Q: What does transition-state theory on optB88-vdW//r²SCAN+rVV10 give for the reaction [C2H4S2]H* + Hf(NMe2)4 → [C2H4S2]Hf(NMe2)3* + HNMe2 (Hf(NMe2)4 = tetrakis(dimethylamido)hafnium) at a full inhibitor layer of 1,2-ethanedithiol (bound by ethanedithiol + OH* → C2H5S2* + H2O; 3.3 per nm²) on a-HfO₂ (6.7 OH/nm²) (1.19 nm² cell, gas at 10 Pa) (remark: not checked against measurements; one patch of a glass that a learned potential made; with estimated vibrations)?
A: The Arrhenius activation energy of the reaction from the adsorbed state (250 °C) is 0.33 eV, the log10 of the rate constant of the reaction from the adsorbed state in s⁻¹ (250 °C) is 9.9, the log10 of the reverse rate constant in s⁻¹ (250 °C) is 8.0, the log10 of the rate constant of desorption of the gaseous product in s⁻¹ (250 °C) is 13.0 and the log10 of the reaction probability per collision (250 °C) is -1.1.

Task: estimate the ωB97M-V//r²SCAN+rVV10 result for bis(hexafluoroacetylacetonato)copper adsorbed on SiOCH, modeled as methylated amorphous SiO₂ with 2.8 Si-CH₃ and 1.4 OH per nm² (2.90 nm² cell) (remark: not checked against measurements; one patch of a glass that a learned potential made; the slab may have a lower form).
Answer: molecular adsorption energy (negative if bound) -1.34 eV